| formula | space group | case | functional | remark | energy of formation [eV per atom] | expt. |
|---|---|---|---|---|---|---|
| W2Rh4CuNi | P4/nmm | 2 + 2 superlattice | PET-OMat-S (machine-learned potential) | - | -0.18 | - |
| monoclinic PbPdY₂ | P2₁/m | - | AM05 | doubtful: it includes the strain energy of another functional's geometry | -0.71 | - |
| tetragonal CdSb₂Sr | P4/nmm | - | HSE | - | -0.65 | - |
| orthorhombic AuPdSn₈ | C222 | 1 + 1 superlattice | PET-MAD-S 1.6 (machine-learned potential) | - | -0.06 | - |
| orthorhombic AgTi₂Zr₂ | Cmme | 2 + 2 superlattice | HSE | - | 0.03 | - |
| orthorhombic IrPtSi₂ | Pmc2₁ | 3 + 3 superlattice | GGA-PBEsol | - | -0.77 | - |
| monoclinic Au₂HfHgLi₂ | Cm | - | PET-MAD-S 1.6 (machine-learned potential) | - | -0.34 | - |
| tetragonal BiCoIn₂La | P4/mmm | - | r²SCAN | - | -0.38 | - |
| trigonal ClH₂I₃Y₂ | P3m1 | - | optB88-vdW | doubtful: it includes the strain energy of another functional's geometry | -1.66 | - |
| 2H-Te₂W | - | - | HSE | doubtful: it includes the strain energy of another functional's geometry | -0.12 | Te2W (Pmn21): formation enthalpy = -38 kJ/mol (single crystal, 298.15 K, fluorine combustion calorimetry) |
| Ti6SnPb | Pm-3 | 1 + 1 superlattice | MACE-MPA-0 (machine-learned potential) | - | -0.19 | - |
| VMoC2 | P3m1 | 2 + 2 superlattice | rSCAN | doubtful: it includes the strain energy of another functional's geometry | -0.18 | - |
| beta-Ge₂Mo | - | - | DFT-LDA | - | -0.25 | - |
| tetragonal Pd₃Sc₂Sm | P4/mmm | - | GGA-PBEsol | - | -0.82 | - |
| LaLuK2F8 | P4/mmm | 2 + 2 superlattice | GGA-PBEsol | - | -3.68 | - |
| tetragonal Ag₂Al₃CuW₂ | P4mm | - | r²SCAN | - | 0.28 | - |
| In2GaAlSb2As2 | Cm | 4 + 4 superlattice | r²SCAN | - | -0.31 | - |
| hexagonal CuIn | P6₃/mmc | - | r²SCAN | - | 0.01 | - |
| 3R-NbSe₂ | - | - | DFT-LDA | doubtful: it includes the strain energy of another functional's geometry | -0.88 | - |
| In3GaTe2S2 | Pm | - | GGA-PBEsol | - | -0.35 | - |
| CoRu2Sb | P4/mmm | - | GGA-PBEsol | not the ground state | 0.23 | - |
| orthorhombic Ba₂NbO₆Zr | Pmma | 2 + 2 superlattice | DFT-LDA | doubtful: it includes the strain energy of another functional's geometry | -3.45 | - |
| hexagonal PbZr₃ | P6₃/mmc | - | r²SCAN+rVV10 | doubtful: it includes the strain energy of another functional's geometry | -0.22 | - |
| tetragonal BaGa₃Si | I4mm | - | BEEF-vdW | doubtful: it includes the strain energy of another functional's geometry | -0.35 | - |
| chalcopyrite As₂SnZn | I-42d | - | MACE-MPA-0 (machine-learned potential) | - | -0.20 | formation enthalpy = -58.6 kJ/mol |
| orthorhombic CdCr₂Hf₄Zn | Pmmm | 1 + 1 superlattice | r²SCAN | - | 0.05 | - |
| HfNiAuSi2 | I-4m2 | - | r²SCAN | - | -0.43 | - |
| hexagonal B₄NbTa | P6/mmm | 1 + 1 superlattice | HSE | - | -0.77 | - |
| ScAlTe2 | P-3m1 | 4 + 4 superlattice | r²SCAN+D3(BJ)-ATM | - | -0.77 | - |
| tetragonal AgMoNbRu₄Ti | P4mm | 2 + 2 superlattice | rSCAN | doubtful: it includes the strain energy of another functional's geometry | -0.14 | - |
| monoclinic AgAuHfHgLi₂ | Pm | 1 + 1 superlattice | GGA-PBEsol | - | -0.20 | - |
| tetragonal CoFeIr₂ | P4/mmm | - | SevenNet-0 (machine-learned potential) | - | -0.03 | - |